Computed values

## amorphous In-Ga-O with In:Ga = 1:1, O atom (bonded to 2 In and 2 Ga at 1.87 to 2.47 Å), melt-quench model no. 8, without defects
HSE06 on r²SCAN geometries results
remark: such values missed their lab check; a learned potential made the glass
C_Q(¹⁷O): -3.45 MHz

## elementary step H₂O(ads) + I(ads) → HI(ads) + OH(ads) on θ-CuAl₂(101) (Al/Cu termination)
harmonic transition-state theory on rev-vdW-DF2 results
remark: this method missed its lab check on barriers
common logarithm of the rate constant of the forward reaction in s⁻¹ per site, at 200 °C and unit coverages: 5.0
common logarithm of the rate constant of the forward reaction in s⁻¹ per site, at 300 °C and unit coverages: 6.3
common logarithm of the rate constant of the forward reaction in s⁻¹ per site, at 400 °C and unit coverages: 7.2
log10 of the reverse reaction rate per site in s⁻¹ at unit coverages and 300 °C: 11.7

## amorphous In-Zn-O with In:Zn = 5:1, O atom (bonded to 3 In; 2.98 Å from the defect) at an O vacancy (charge +2; the missing O was bonded to 3 In and 1 Zn; nearest metals Zn at 2.1 Å, In at 2.4 Å, In at 2.5 Å, In at 2.6 Å and In at 3.1 Å)
HSE06 on r²SCAN geometries results
remark: such values missed their lab check; a learned potential made the glass
C_Q(¹⁷O): 5.83 MHz

## amorphous In-Zn oxide (In:Zn = 1:3), O atom (bonded to 2 In and 2 Zn; 2.77 Å from the defect) at interstitial H (charge -1; as a hydroxyl; nearest metals Zn at 2.3 Å, Zn at 2.5 Å, Zn at 2.7 Å, In at 2.7 Å and In at 2.7 Å)
LAK on r²SCAN geometries results
remark: such values missed their lab check; a learned potential made the glass; it may ionize in a larger cell; metals trap two of the electrons, and in HSE06 such forms are almost never as stable as charge +1; the sign means little, as η is near 1
C_Q(¹⁷O): 2.70 MHz

## surface reaction TaBr₅* + H* ⟶ TaBr₄* + HBr* over Si-terminated TaSi₂(10-12) with 13.8 nm⁻² of preadsorbed H, surface cell area 1.53 nm²
rev-vdW-DF2 results
remark: this method missed its lab check on clean surfaces' barriers; the barrier may be too high, as the path starts above the reactants' lowest state; the layer rearranges into a higher form than its reference, and a lower one may exist; it binds differently on the clean surface
transition-state energy relative to that on the clean surface, both referenced to the gas phase: 1.55 eV

## β-Si₃N₄(0001) (NH₂: 6.0/nm², NH: 6.0/nm²), reaction N-Zr(NEtMe)3* + NH3 + NH3 → N-Zr(NH2)(NEtMe)2* + HNEtMe + NH3 (co-reactant's ligand exchange; following N-H* + Zr(NEtMe)4 → N-Zr(NEtMe)3* + HNEtMe; the grafted Zr is bonded to one NH and one NH2 of the surface), 1.50 nm² supercell
r²SCAN+rVV10 results
transition-state ν_imag (lower bound): 803 cm-1

## O vacancy plus H close to the interface between monoclinic-phase HfO₂(001) and amorphous SiO₂, distance to interface 2 = 0.8 Å, in m-HfO₂
HISS results
remark: one site in one model; includes a wider rearrangement of the stack; the same calculation in HSE06 missed its lab check
CTL (0/-1) relative to the m-HfO₂ VBM: 5.72 eV

## diamond cubic Si (Fd-3m), Ga on Si's site next to interstitial Co, charge 0, spin 1, about C3v symmetry, nucleus: Si with 4 Si at 2.36 to 2.39 Å and 1 Co at 2.75 Å, 2.75 Å from the atom with the most spin, mean of 3 alike
DD-PBE0 on HSE06 geometries results
remark: the isotropic part lacks core polarization
isotropic ²⁹Si hyperfine parameter A_iso: -10.1 MHz
²⁹Si anisotropic HFCC A_aniso (A∥ = A_iso + 2A_aniso): -1.04 MHz

## clean (111) surface of aluminum, Sn atom (bonded to 2 N, and to Al of the surface) of intact adsorbed Sn(NMe2)4, at a coverage of 0.91/nm²
r²SCAN on r²SCAN+rVV10 geometries results
remark: partly dissociated, with a bond stretched by over 18%; at best metastable, as a reacted form is lower
Bader charge on Sn in the ground state: 1.23 e
Sn Bader charge (core-hole state, incl. hole charge): 1.33 e
increase in the adsorbate's Bader electron population with the core hole (an overestimate of the charge transfer): 0.80

## α-cristobalite SiO2(101) with 4.9 single silanols per nm², band of the symmetric Ge-O stretch of OH bonded to Ge (one mode per cell) at the reacting site before the step Ge-O-H* + HfCl4 → Ge-O-HfCl3* + HCl (earlier: GeCl4 binds at O-H and loses Cl as HCl, then H2O replaces the grafted group's Cl with OH, releasing HCl (three times)), 1.6 nm² cell
PBEsol results
remark: such values missed their lab check in r2SCAN+rVV10; less sure, as it couples to atoms that were held
harmonic vibrational wavenumber ν̃: 686 cm-1

## amorphous Ga2O3, Ga atom (neighbours O at 1.89 and 1.92 Å; H at 1.58 Å; nearest metal Ga at 3.03 Å; 1.2 Å from the defect) with the most spin in its sphere at an O vacancy with one H 2.1 Å away (charge 0; as H on metal; the missing O was bonded to 2 Ga; the metals nearest to the vacant site are Ga at 1.2 Å, Ga at 2.2 Å, Ga at 3.2 Å, Ga at 3.5 Å and Ga at 3.5 Å)
r2SCAN results
remark: not checked against measurements; a learned potential made the glass; this method's Ga and In couplings were 30 to 70% too small in two measured radicals; the isotropic part lacks core polarization; this form is never the stable one in HSE06
a_iso for ⁶⁹Ga: 1499 MHz
smallest-magnitude ⁶⁹Ga A-tensor principal value: 1396 MHz
⁶⁹Ga hyperfine coupling Ayy (intermediate-magnitude principal value): 1403 MHz
principal ⁶⁹Ga hyperfine coupling constant of largest magnitude: 1698 MHz

## bare TiN(100) surface, Si atom (in C3H10NSi; bonded to N and 3 C) of the adsorbed product of the step SiMe3(NHSiMe3) → SiMe3* + NHSiMe3*, at a coverage of 0.86/nm²
r²SCAN ΔSCF on r²SCAN+rVV10 geometries results
remark: not checked against measurements; the program warned about the relaxation's electronic state; the product may have lower forms; the hole is probably overscreened in this small cell
core-level Si 2p3/2 binding-energy shift (relative to Si bonded to N and 3 C in gaseous SiMe3(NHSiMe3), after adding the adsorbate-free surface's work function): -1.86 eV
final-state (screening) part of the Si 2p3/2 shift (relative to Si bonded to N and 3 C in gaseous SiMe3(NHSiMe3), after adding the adsorbate-free surface's work function): -1.59 eV

## amorphous HfO2 with 6.7 OH per nm², band of the antisymmetric Hf-O stretch of OH bonded to two Hf (mixed with the Hf-O stretch of O bonded to two Hf; the lower in wavenumber of 2 such; 2 modes per cell) at the reacting site after the step O-HfCl3* + H2O → O-HfCl2(OH)* + HCl (earlier: HfCl4 binds at O-H and loses Cl as HCl), 1.2 nm² cell
rev-vdW-DF2 results
remark: one small patch, and a learned potential made the glass; the product may have lower forms
average interatomic distance in the bonds that stretch: 2.165 Å

## the reaction HCOOH* → HCOO* + H* on Rh(211) precovered with 2.8 CH2CHCH2 per nm², 1.07 nm² cell
harmonic transition-state theory on rev-vdW-DF2 results
remark: this method missed its lab check on clean surfaces' barriers
log10 of the forward rate constant in s⁻¹ at 200 °C: 11.9
log10 of the forward rate constant in s⁻¹ at 300 °C: 12.1
log10 of the forward rate constant in s⁻¹ at 400 °C: 12.3
log10 of the reverse reaction rate per site in s⁻¹ at unit coverages and 300 °C: 4.8

## gas-phase N₂H₄ addition to W((CH₃)₃CN)2(N(CH₃)₂)2 forming W((CH₃)₃CNH)((CH₃)₃CN)(N(CH₃)₂)2(NH₂NH)
ωB97X-D3(BJ) results
Hirshfeld charge on W in the product: 0.68 e

## clean a-InGaZnO₄ slab, Cl atom (bonded to Ta, and to Ga of the surface) of intact adsorbed TaCl5, at a coverage of 0.86/nm²
r²SCAN ΔSCF on r²SCAN+rVV10 geometries results
remark: not checked against measurements; one small patch, and a learned potential made the glass; partly dissociated, with a bond stretched by over 18%; a bond of the surface opens
Cl 2p3/2 binding energy shift with respect to the mean Cl bonded to Ta in the free TaCl₅ molecule (5 atoms): -0.52 eV
initial-state effect on the chlorine 2p3/2 binding-energy shift with respect to Cl bound to Ta in gas-phase TaCl₅, an average over 5 such atoms: 0.36 eV
CLS_FS of Cl 2p3/2 with respect to Cl bonded to Ta in gaseous TaCl₅, a mean over 5 such atoms: -0.88 eV